- orthorhombic Ca2Ge(001) covered by cubic Li3Sb(111): r2SCAN+rVV10 with HSE06 band edges valence band offset E_v(film) − E_v(substrate) -0.333 eV, conduction band offset E_c(film) − E_c(substrate) 0.00101 eV
- orthorhombic ScAlN2(010) [wurtzite (10-10)] covered by cubic NaF(100): r2SCAN+rVV10 with HSE06 band edges valence band offset E_v(film) − E_v(substrate) -5.17 eV, conduction band offset E_c(film) − E_c(substrate) -0.544 eV
- cubic PbTe(100) covered by tetragonal CaWO4(001): r2SCAN+rVV10 with HSE06 band edges valence band offset E_v(film) − E_v(substrate) -3.95 eV, conduction band offset E_c(film) − E_c(substrate) 1.25 eV
- Fm-3m SrCl2(111) on P63/mmc WS2(0001): r2SCAN+rVV10 with HSE06 band edges valence band offset E_v(film) − E_v(substrate) -2.72 eV, conduction band offset E_c(film) − E_c(substrate) 2.43 eV
- Fm-3m KCl(100) on Pnma YCuS2(100): r2SCAN+rVV10 with HSE06 band edges valence band offset E_v(film) − E_v(substrate) -2.32 eV, conduction band offset E_c(film) − E_c(substrate) 1.62 eV
- tetragonal SrBr2(110) covered by trigonal MgI2(0001): r2SCAN+rVV10 with HSE06 band edges valence band offset E_v(film) − E_v(substrate) 0.334 eV, conduction band offset E_c(film) − E_c(substrate) -1.04 eV
- orthorhombic AlInN2(010) [wurtzite (10-10)] covered by tetragonal GeO2(101), coincidence cell 3: r2SCAN+rVV10 with HSE06 band edges valence band offset E_v(film) − E_v(substrate) -1.25 eV, conduction band offset E_c(film) − E_c(substrate) -0.0135 eV
- tetragonal BaO2(001) covered by cubic LaAlO3(100): r2SCAN+rVV10 with HSE06 band edges valence band offset E_v(film) − E_v(substrate) -0.417 eV, conduction band offset E_c(film) − E_c(substrate) 0.595 eV
- cubic CsPbCl3(100) covered by cubic KCl(100): r2SCAN+rVV10 with HSE06 band edges valence band offset E_v(film) − E_v(substrate) -2.58 eV, conduction band offset E_c(film) − E_c(substrate) 2.46 eV
- Fm-3m NaF(100) on P63/mmc MoS2(0001): r2SCAN+rVV10 with HSE06 band edges valence band offset E_v(film) − E_v(substrate) -2.74 eV, conduction band offset E_c(film) − E_c(substrate) 4.65 eV
- R3m KBrO3(11-20) on R-3 SbI3(0001): r2SCAN+rVV10 with HSE06 band edges valence band offset E_v(film) − E_v(substrate) -0.832 eV, conduction band offset E_c(film) − E_c(substrate) 1.76 eV
- I41/amd NbBO4(110) on C2/c SrAl4O7(100): r2SCAN+rVV10 with HSE06 band edges valence band offset E_v(film) − E_v(substrate) -1.23 eV, conduction band offset E_c(film) − E_c(substrate) -2.52 eV
- Pnma GeSe(100) on P-3m1 SrMg2As2(0001): r2SCAN+rVV10 with HSE06 band edges valence band offset E_v(film) − E_v(substrate) 0.00187 eV, conduction band offset E_c(film) − E_c(substrate) -0.524 eV
- orthorhombic RuSb2(110) covered by cubic Dy2O3(110): r2SCAN+rVV10 with HSE06 band edges (remark: 4f levels left out) valence band offset E_v(film) − E_v(substrate) -2.82 eV, conduction band offset E_c(film) − E_c(substrate) 2.15 eV
- orthorhombic GeAsSe(001) covered by rhombohedral KLaO2(10-14): r2SCAN+rVV10 with HSE06 band edges valence band offset E_v(film) − E_v(substrate) 0.905 eV, conduction band offset E_c(film) − E_c(substrate) 3.76 eV
- monoclinic ScNbO4(110) covered by cubic ZnTe(110): r2SCAN+rVV10 with HSE06 band edges valence band offset E_v(film) − E_v(substrate) 3.23 eV, conduction band offset E_c(film) − E_c(substrate) 0.126 eV
- trigonal TiS2(0001) covered by rhombohedral CdCl2(0001), coincidence cell 2: r2SCAN+rVV10 with HSE06 band edges valence band offset E_v(film) − E_v(substrate) -2.66 eV, conduction band offset E_c(film) − E_c(substrate) 1.58 eV
- cubic Li2S(110) covered by cubic NaF(100): r2SCAN+rVV10 with HSE06 band edges valence band offset E_v(film) − E_v(substrate) -4.00 eV, conduction band offset E_c(film) − E_c(substrate) 0.510 eV
- tetragonal PbTiO3(100) covered by cubic ZnSe(110): r2SCAN+rVV10 with HSE06 band edges valence band offset E_v(film) − E_v(substrate) 0.467 eV, conduction band offset E_c(film) − E_c(substrate) -0.0485 eV
- Fm-3m BaF2(111) on P2/c YTaO4(001), fit 2: r2SCAN+rVV10 with HSE06 band edges valence band offset E_v(film) − E_v(substrate) -1.88 eV, conduction band offset E_c(film) − E_c(substrate) 1.33 eV
- Fm-3m SrCl2(110) on Pmc21 ScAlN2(110) [wurtzite (10-10)]: r2SCAN+rVV10 with HSE06 band edges valence band offset E_v(film) − E_v(substrate) -2.02 eV, conduction band offset E_c(film) − E_c(substrate) 0.415 eV
- Fm-3m KF(100) on Immm CsO(011): r2SCAN+rVV10 with HSE06 band edges valence band offset E_v(film) − E_v(substrate) -4.83 eV, conduction band offset E_c(film) − E_c(substrate) 0.341 eV
- tetragonal LaCuOS(102) covered by cubic NaCl(100): r2SCAN+rVV10 with HSE06 band edges valence band offset E_v(film) − E_v(substrate) -3.31 eV, conduction band offset E_c(film) − E_c(substrate) 0.518 eV
- tetragonal Mg2NF(001) covered by cubic MgO(100): r2SCAN+rVV10 with HSE06 band edges valence band offset E_v(film) − E_v(substrate) -1.46 eV, conduction band offset E_c(film) − E_c(substrate) 1.56 eV
- P63mc AlN(11-20) on Pmc21 AlInN2(010) [wurtzite (10-10)]: r2SCAN+rVV10 with HSE06 band edges valence band offset E_v(film) − E_v(substrate) -0.929 eV, conduction band offset E_c(film) − E_c(substrate) 2.20 eV
- Fm-3m NaF(100) on Pm-3m Ca3BiN(100): r2SCAN+rVV10 with HSE06 band edges valence band offset E_v(film) − E_v(substrate) -7.15 eV, conduction band offset E_c(film) − E_c(substrate) 0.976 eV
- C2/c ZrMo2O8(001) on Cmc21 Sr2Nb2O7(010): r2SCAN+rVV10 with HSE06 band edges valence band offset E_v(film) − E_v(substrate) -0.586 eV, conduction band offset E_c(film) − E_c(substrate) -0.308 eV
- orthorhombic SrCaSn(100) covered by orthorhombic Sr2Ge(100): r2SCAN+rVV10 with HSE06 band edges valence band offset E_v(film) − E_v(substrate) -0.214 eV, conduction band offset E_c(film) − E_c(substrate) -0.0502 eV
- cubic GaP(110) covered by SiO2(100) [P4_12_12]: r2SCAN+rVV10 with HSE06 band edges valence band offset E_v(film) − E_v(substrate) -3.02 eV, conduction band offset E_c(film) − E_c(substrate) 2.32 eV
- tetragonal CuAlTe2(001) covered by monoclinic Ga2O3(100): r2SCAN+rVV10 with HSE06 band edges valence band offset E_v(film) − E_v(substrate) -1.90 eV, conduction band offset E_c(film) − E_c(substrate) 0.160 eV
- cubic ZnGa2O4(111) covered by rhombohedral InF3(01-12): r2SCAN+rVV10 with HSE06 band edges valence band offset E_v(film) − E_v(substrate) -4.62 eV, conduction band offset E_c(film) − E_c(substrate) -2.60 eV
- Fm-3m RbBr(100) on Pnma SrGd2O4(001): r2SCAN+rVV10 with HSE06 band edges (remark: 4f levels left out) valence band offset E_v(film) − E_v(substrate) -0.636 eV, conduction band offset E_c(film) − E_c(substrate) -0.363 eV